- monoclinic Be₂PH (P2₁/m, monoclinic), element: P: r2SCAN-L average ³¹P isotropic shielding 800 ppm, spread of ³¹P magnetic shielding constants among crystallographic sites 0 ppm